DFT results

At the r²SCAN+rVV10 level, a w-Ga0.67Sc0.33N(0001) parallel-plate capacitor (CoAl(110) plates, shorted, V = 0) (8 cation planes thick, ordered alloy with zigzag chains of the rarer cation, CsCl-type CoAl strained to fit the film, abrupt single-domain model, at the interface that the polarization points toward) (remark: not checked against measurements; the electrode is strained by up to 6.6%) shows an areal density of Ga(film)–Al(electrode) contacts of 4.7 per nm², a minimum Ga(film)–Al(electrode) interatomic distance d_min of 2.87 Å, an average Ga(film)–Al(electrode) bond length of 2.88 Å, an areal density of Sc(film)–Al(electrode) contacts of 9.4 per nm², a minimum Sc(film)–Al(electrode) interatomic distance d_min of 3.06 Å and an average Sc(film)–Al(electrode) bond length of 3.21 Å.